First-principles data

Calculations on ScGe (Cmcm) with r2SCAN (remark: without LO-TO splitting) yield a highest-frequency Γ mode without LO–TO splitting of 264 1/cm. Calculations on BaSrPb2O6 (Imm2) with MACE-MPA-0 (machine-learned potential) (remark: without LO-TO splitting) yield a highest-frequency Γ mode without LO–TO splitting of 606 1/cm. Calculations on KInO2 (P63/mmc) with HSE06 (remark: without LO-TO splitting) yield a highest-frequency Γ mode without LO–TO splitting of 522 1/cm. With r2SCAN, we obtain for monoclinic AlGaSb2O8 (P2) (under biaxial strain of +0.5% in the (001) plane) (remark: without LO-TO splitting) a highest-frequency Γ mode without LO–TO splitting of 787 1/cm. Calculations on tetragonal Cs2SeI4 (I4/mmm) (under biaxial strain of +1.2% in the (001) plane) with optB88-vdW (remark: without LO-TO splitting) yield a highest-frequency Γ mode without LO–TO splitting of 140 1/cm. With PET-MAD-S 1.6+D3(BJ) (machine-learned potential), we obtain for rhombohedral YZnPO (R-3m) ([1-100], [11-20] shear strain component = +6.75%) (remark: without LO-TO splitting) a highest-frequency Γ mode without LO–TO splitting of 465 1/cm. Calculations on orthorhombic PbSi7C2Ge6 (Imm2) (ε = +1.6% along [001], all other strain components zero) with r2SCAN (remark: without LO-TO splitting) yield a highest-frequency Γ mode without LO–TO splitting of 622 1/cm. With LDA, we obtain for 2H-NbSe2 (P63/mmc) (+1.5% biaxial strain in the (0001) plane) (remark: without LO-TO splitting) a highest-frequency Γ mode without LO–TO splitting of 291 1/cm. Calculations on orthorhombic Cu3Ge (ε_[001] = -1.5%, uniaxial) with r2SCAN (remark: without LO-TO splitting) yield a highest-frequency Γ mode without LO–TO splitting of 239 1/cm. With r2SCAN, we obtain for orthorhombic CdSiO3 (Ibam) (remark: without LO-TO splitting) a highest-frequency Γ mode without LO–TO splitting of 997 1/cm. With PBEsol, we obtain for rhombohedral Pb2Ge2STe3 (R3m) (remark: without LO-TO splitting) a highest-frequency Γ mode without LO–TO splitting of 197 1/cm. With SevenNet-l3i5 (machine-learned potential), we obtain for monoclinic Au2Ga2Te3Se (C2) (remark: without LO-TO splitting) a highest-frequency Γ mode without LO–TO splitting of 185 1/cm. With PET-MAD-S 1.6 (machine-learned potential), we obtain for triclinic Zr3CuAu2Ga3Sn3 (P-1) (under biaxial strain of -3% in the (010) plane) (remark: without LO-TO splitting) a highest-frequency Γ mode without LO–TO splitting of 244 1/cm. With PBEsol, we obtain for MgSnTe2 (R-3m) (at 2 GPa) (remark: without LO-TO splitting) a highest-frequency Γ mode without LO–TO splitting of 256 1/cm. With PBEsol, we obtain for rhombohedral LaLiSTe (R-3m) (under biaxial strain of +0.75% in the (10-10) plane) (remark: without LO-TO splitting) a highest-frequency Γ mode without LO–TO splitting of 303 1/cm. With HSE06, we obtain for trigonal MgH2CdO2Cl2 (P3m1) (remark: without LO-TO splitting) a highest-frequency Γ mode without LO–TO splitting of 3802 1/cm.